Computed values

| compound | symmetry | system | theory | remark | result |
|---|---|---|---|---|---|
| intermetallic Ti$_5$Co$_3$ | P4/mmm, #123 | - | r2SCAN, with faces that a learned potential relaxed and DFT didn't | - | nanoparticle formation energy ΔE$_f$ at a size of 5 nm, using slab models relaxed only with a machine-learned interatomic potential -0.032 eV atom⁻¹ |
| AgCuInGaTe$_4$ | I$\bar{4}$, #82 | - | r2SCAN | - | volume 30 Å^3/atom |
| (121)-oriented ZnBeGe$_2$N$_4$ surface | I$\bar{4}$, #82 | - | r2SCAN | may be polar | surface energy γ 2.4 J/m2 |
| B8 barium monoxide | - | - | r2SCAN | - | volume 21 Å^3/atom |
| Sc$_{12}$Al$_{11}$AsN$_{24}$ | Pm, #6 | - | HSE06 | - | calculated electronic band gap 2.5 eV |
| (10$\bar{1}$0)-oriented intermetallic Hf$_3$OsCu$_2$ surface | P$\bar{3}$m1, #164 | - | PBEsol | - | surface energy γ 2.0 J/m2 |
| tantalum nickel phosphide (TaNiP$_2$) | Pnma, #62 | (001) face, spin-restricted | r2SCAN | - | WF 5.3 eV |
| calcium lead telluride (CaPbTe$_2$) | R$\bar{3}$m, #166 | neutral Te-site vacancy ($\mathrm{V_{Te}}$), Te-rich conditions | r2SCAN+rVV10 | - | E$_f$ 3.2 eV |
| ordered Mg$_{0.2}$Zn$_{0.8}$O | P3m1, #156 | - | r2SCAN | - | ρ 5.14 g/cc; energy relative to the most stable decomposition products 22 meV atom⁻¹; atomization energy per atom 4.06 eV atom⁻¹ |
| CNGS (CNGS) | - | - | HSE06 | - | calculated electronic band gap 5.3 eV |
| strontium rhodium antimonide (SrRhSb) | P2$_1$/c, #14 | - | r2SCAN | - | formation energy -0.9 eV atom⁻¹ |
| (311)-oriented intermetallic Ag$_4$Al$_7$ surface | C2/m, #12 | - | r2SCAN | - | surface energy γ 0.8 J/m2 |
| Li2VSiO5 | P4/nmm | - | r2SCAN | - | minimum optical phonon frequency at q = 0 107 cm-1; maximum phonon frequency ω$_{max}$ at the Gamma point (no NAC) 1004 cm-1 |
| strontium molybdenum oxide (Sr$_3$MoO$_6$) | R$\bar{3}$, #148 | - | HSE06 | - | calculated smallest direct gap 3.94 eV |
| Y5BTe4 | I4/m | - | r2SCAN+rVV10 | - | elongation ratio of the Wulff shape 1; flatness of the equilibrium crystal shape 1.125; relative area of the most exposed facet family in the Wulff construction 36 %; weighted surface energy of the Wulff shape 0.69 J/m2; ΔE$_f$ (5 nm particle) -1.210 eV atom⁻¹; Wulff crystal sphericity 0.85 |
| intermetallic Pt$_8$Cd | I4/mmm, #139 | - | r2SCAN | - | volume 16 Å^3/atom |
| thulium silver antimonide (Tm$_3$Ag$_3$Sb$_4$) | I$\bar{4}$3d, #220 | - | r2SCAN | - | volume 24 Å^3/atom |
| lanthanum germanide (La$_4$Ge$_7$) | C222$_1$, #20 | - | r2SCAN | - | formation energy -0.8 eV atom⁻¹ |
| NaGaCl4 | P212121 | (011) surface | r2SCAN+rVV10 | - | surface energy γ 0.2 J/m2 |
| magnesium orthovanadate (Mg$_3$V$_2$O$_8$) | Cmce, #64 | - | r2SCAN | - | bulk modulus B$_0$ 121 GPa |
| platinum germanide (Pt$_8$Ge) | I4/mmm, #139 | - | r2SCAN | with most of the surface rearranged | elongation ratio of the Wulff shape 1; flatness of the equilibrium crystal shape 1.02; relative area of the most exposed facet family in the Wulff construction 26.9 %; weighted surface energy of the Wulff shape 1.57 J/m2; ΔE$_f$ (5 nm particle) 0.094 eV atom⁻¹; Wulff crystal sphericity 0.97 |
| Sc3Se | Pnma | (031) surface | r2SCAN | - | r2SCAN molecular adsorption energy of NH$_3$ -1.15 eV |
| yttrium rhodium germanide (Y$_3$Rh$_7$Ge$_4$) | C2/m, #12 | - | r2SCAN | - | formation energy -0.9 eV atom⁻¹ |
| (10$\bar{1}$1)-oriented intermetallic Pr$_2$CuGa$_3$ surface | P6/mmm, #191 | - | r2SCAN | - | surface energy γ 1.2 J/m2 |